formula & symmetry & system & functional & remark & result \\
\hline
MgBiO3 & R3 & - & DFT (PBEsol) & - & enthalpy of formation -1.69 eV atom⁻¹ \\
Ta$_3$Mo & C2/m, No. 12 & - & DFT (PBEsol) & - & density of electronic states g(E) within roughly 0.2 eV on either side of the Fermi level 0.981 states/eV per atom \\
Ba$_2$GeBi$_2$ & C2/m, No. 12 & rubidium-on-barium substitution ($\mathrm{Rb_{Ba}}$) (10-fold site), 1 in 12 & DFT (PBEsol) & - & ΔE$_{sub}$ 1.64 eV \\
Ta$_5$Mo$_4$Fe & P4/mmm, No. 123 & neutral tantalum vacancy ($\mathrm{V_{Ta}}$) (site 1 of 3), 40-atom cell & r2SCAN meta-GGA & doubtful & net spin magnetization integrated over the cell 2.726 μ_B \\
BaMgAsH & P3m1, No. 156 & (11$\bar{2}$0) facet, 4.5 Å film & HISS & - & computed minimum direct band gap 2.534 eV \\
Na3InP2 & P21/c & Sn substituting for In (site 1 of 2), 1 in 8 & HSE06 hybrid DFT & doubtful: it includes the strain energy of another functional's geometry & ΔE$_{sub}$ 1.17 eV \\
Fr$_2$VOF$_5$ & I4mm, No. 107 & (100) facet, 12.7 Å film & r2SCAN meta-GGA & - & surface energy σ 0.15 J/m2 \\
Li$_4$OBrCl & Cmcm, No. 63 & - & PBEsol+D3 & doubtful & hole conductivity effective mass (directional harmonic mean) 2.277 m_e \\
Mo$_2$IrCo & P4/mmm, No. 123 & (110) facet, 3.8 Å film & MS0 & doubtful: it includes the strain energy of another functional's geometry & surface energy σ 3.21 J/m2 \\
Po6Bi5AsSe3 & Cm & - & SCAN+rVV10 & doubtful: it includes the strain energy of another functional's geometry & enthalpy of formation -0.10 eV atom⁻¹ \\
bridgmanite (MgSiO$_3$) & - & iron-on-magnesium substitution ($\mathrm{Fe_{Mg}}$), 1 in 8 & DFT (PBEsol) & - & ΔE$_{sub}$ 4.59 eV \\
LaPt$_4$Ni & P6/mmm, No. 191 & - & PET-OMat-S (machine-learned potential) & - & G$_H$ 73.24 GPa; Young's modulus (Voigt–Reuss–Hill average) 191.8 GPa; elastic constant C$_{11}$ 256.9 GPa; elastic constant C$_{12}$ 119.6 GPa; elastic constant C$_{13}$ 116.2 GPa; elastic constant C$_{33}$ 295.5 GPa \\
InGaZnO$_4$ & R3m, No. 160 & manganese-on-indium substitution ($\mathrm{Mn_{In}}$), 1 in 7 & r2SCAN+rVV10 & - & net spin magnetization integrated over the cell 4 μ_B; highest spin moment of any atom 3.555 μ_B \\
Mg$_2$Y$_3$Au$_3$Zn & Cm, No. 8 & neutral gold on the magnesium site ($\mathrm{Au_{Mg}}$), 27-atom cell, from the pure elements & r2SCAN meta-GGA & - & defect formation energy -0.46 eV \\
Na$_2$CrO$_4$ & I$\bar{4}$2m, No. 121 & (100) facet, 8.3 Å film & DFT (PBEsol) & - & computed E$_{gap}$ 2.62 eV \\
MoPb$_3$O$_8$ & Immm, No. 71 & - & r2SCAN meta-GGA & doubtful: the cell and its end members may not have kept one structure & mixing energy relative to PbO$_2$ and MoO$_2$ in the P42/mnm structure -65.08 meV atom⁻¹ \\